First-principles data

formula & system & functional & remark & molecular adsorption energy (negative if bound) [eV] \\
\hline
bare Mo(110) surface & bis(cyclopentadienyl)dihydridomolybdenum adsorbed on a full inhibitor layer of acetylacetone (enol) (bound by Hacac → C5H7O2* + ½ H2; 3.3 per nm²), surface cell area 1.54 nm² & r2SCAN+rVV10 & not checked against measurements & -0.61 \\